Computed values

| compound | symmetry | case | functional | remark | mean electron mass [m_e] |
|---|---|---|---|---|---|
| rhombohedral manganese zirconium oxide MnZrO3 | R3c | -2% (0001) biaxial strain | r2SCAN | doubtful | 1.79 |
| HfGeSi2O8 | Cmm2 | - | PBE | - | 0.44 |